Computed values

- trigonal MgP2Sn (P3m1, trigonal): DFT-PBE density 3.315 g/cm³, mean distance to the nearest neighbour 2.507 Å, lattice constant a 4.168 Å, lattice constant c 6.826 Å, mean distance from the P site to its 4 nearest neighbours 2.563 Å